lithium chromate [Fd-3m] by r²SCAN => magnetic moment per atom 0.00 μB per atom
Lu5Bi3S12 [P2_1/m] by r2SCAN+rVV10 => magnetic moment per atom 0.00 μB per atom
KPtGa6 [P4/mmm] by r²SCAN => magnetic moment per atom 0.00 μB per atom
Cs4Bi2O5 [Cmcm] by r2SCAN+rVV10 => magnetic moment per atom 0.00 μB per atom
CaMg3Cd4Ge8N16 [P1] by HSE06+D3 => magnetic moment per atom 0.00 μB per atom
CsAl3Ge3O11 [P2_1] by r²SCAN => magnetic moment per atom 0.00 μB per atom
Cs3KAu4 [P4/mmm] by r2SCAN+rVV10 => magnetic moment per atom 0.00 μB per atom
Th3Te [Pbcm] by r²SCAN => magnetic moment per atom 0.00 μB per atom
LaSi [Cmcm] by r²SCAN (remark: the magnetic order is undecided) => magnetic moment per atom 0.08 μB per atom
lithium antimonate [Pnna] by r²SCAN => magnetic moment per atom 0.00 μB per atom
LiMgAlS3 [Cc] by r²SCAN => magnetic moment per atom 0.00 μB per atom
ZnSc2Se4 [P6_3mc] by r²SCAN => magnetic moment per atom 0.00 μB per atom
ZnSiAs2 [P-4m2] by r²SCAN => magnetic moment per atom 0.00 μB per atom
orthorhombic perovskite bismuth indate [Pna2_1] by HSEsol => magnetic moment per atom 0.00 μB per atom
Ba2Sr4Hf3O10S2 [Cmce] by r²SCAN => magnetic moment per atom 0.00 μB per atom
PbThO4 [P21/c] by r2SCAN+rVV10 => magnetic moment per atom 0.00 μB per atom
Ni3Rh2 [Immm] by r²SCAN => magnetic moment per atom 0.89 μB per atom
ScRh4Si2 [P4_2/mnm] by PBEsol => magnetic moment per atom 0.00 μB per atom
UO2(SeO4) [P-1] by r2SCAN+D4 => magnetic moment per atom 0.00 μB per atom
NaCa4Ag2Te6 [R-3m] by r²SCAN => magnetic moment per atom 0.00 μB per atom
FeSb8(BF4)7F36 [Cm] by r2SCAN+rVV10 (remark: the magnetic order is undecided) => magnetic moment per atom 0.06 μB per atom
MnSc2O4 [Cmcm] by r2SCAN+U => magnetic moment per atom 0.00 μB per atom
MnCo7As23S [P1] by r²SCAN (remark: the magnetic order is undecided) => magnetic moment per atom 0.03 μB per atom
ScTiN [Cmmm] by r²SCAN => magnetic moment per atom 0.00 μB per atom
Be2GaAlAs2Te2 [Pm] by r2SCAN+rVV10 => magnetic moment per atom 0.00 μB per atom
NiSeO3 [Pnma] by r2SCAN+U => magnetic moment per atom 0.00 μB per atom
Sr3Bi3O7 [P2_1/m] by r2SCANh => magnetic moment per atom 0.00 μB per atom
YCuO2 [I4_1/amd] by r2SCAN+U => magnetic moment per atom 0.00 μB per atom
scandium disilicide [Cmcm] by r²SCAN => magnetic moment per atom 0.00 μB per atom
SrLu2Ga2OS6 [P312] by r2SCAN+rVV10 => magnetic moment per atom 0.00 μB per atom
Ga2AsP [Pmc2_1] by r2SCAN+rVV10 => magnetic moment per atom 0.00 μB per atom
Ti2WNi [Fm-3m] by PBEsol => magnetic moment per atom 0.00 μB per atom